[LC-ωPBE-D3(BJ)/SMD//B3LYP-D4] cleavage of the Si–Sn bond by aqueous HF2⁻ in the SiH2(OH)-SnH3 cluster model of SiGeSn, microsolvated by 3 additional H2O, c(etchant) = 1 mol/L, direct path without an adduct (remark: this method missed its lab check): G_rel of the 4th TS (2 hydrogen transfers, 25 °C, zero at separated reactants) = 27.3 kJ mol⁻¹, Gibbs free energy of the product complex relative to the separated reactants at 25 °C = -78.5 kJ mol⁻¹
[hybrid DFT (HSE06)] zinc-blende CdS (F-43m), Ge on S's site: (+4/+2) CTL above the VBM = 0.83 eV, (+4/+2) CTL below the CBM = 1.28 eV, (+2/0) CTL above the VBM = 1.06 eV, (+2/0) CTL below the CBM = 1.04 eV, (0/-1) CTL above the VBM = 1.73 eV, (0/-1) CTL below the CBM = 0.38 eV
[DFT (r2SCAN)] Σ15 (5-12)[11-2] symmetric tilt grain boundary in diamond-cubic Ge (remark: not checked against measurements; may depend on the cell's size): W_sep = 1.60 J/m2
[HSE06 + Boltzmann transport with a constant mean free path] LuTl3 (Pm-3m), r2SCAN-optimized geometry (remark: the same calculation in r2SCAN missed its lab check): apparent carrier conc. n_Hall at 295 K (from magnitude of avg. RH) = 23.9 ×10²² cm⁻³, Hall mobility μH at 295 K per nanometer of mean free path = 0.246 cm²/Vs
[r²SCAN+rVV10] amorphous TiO2 film surface with an areal OH density of 4.1/nm², reaction O-H* + RuCp2 → O-Ru(C5H5)* + CpH (RuCp2 = bis(cyclopentadienyl)ruthenium), 1.46 nm² surface unit cell (remark: not checked against measurements; one patch of a glass that a learned potential made): adsorbed-product state energy with respect to the isolated reactants = 0.45 eV, ΔEr for non-interacting reactants going to non-interacting products = 0.92 eV, energy cost of desorbing the volatile by-product = 0.48 eV
[r²SCAN+rVV10//rev-vdW-DF2] surface reaction SiFI(ads) → SiF(ads) + I(ads) on C49-TiSi2(021) with Si termination (lattice parameters a < c < b) (remark: not checked against measurements): ΔrE for separately adsorbed species = -0.78 eV
[DFT (r2SCAN)] junction of two fcc Rh(111) electrodes with 3.6 N atoms per nm² between them, bottom-up layer sequence, 0° between close-packed rows, leads aligned with one another (remark: an idealized interface): q_Bader(N), interlayer average = -0.90 e, minimum N-Rh distance = 2.01 angstrom
[DFT-PBEsol] the Σ11 (332)[1-10] symmetric tilt grain boundary in CsCl-type IrAl (remark: not checked against measurements): grain boundary energy = 1.272 J/m2